DFT results

## Ni3SbSn2 (P6/mmm)
SevenNet-l3i5 (machine-learned potential) results
single-crystal elastic constant C44: 26.84 GPa
νH: 0.374
longitudinal wave velocity of the polycrystalline aggregate: 4.219 km/s
isotropic aggregate VS: 1.893 km/s
Debye temperature (elastic): 242.9 K

## CaCdSn (P6_3mc, #186), on the lattice of SrCdSn
DFT-PBEsol results
average distance from each atom to its closest neighbor: 3.054 Å
⟨d⟩ from the Ca site to its 14 NNs: 3.561 Å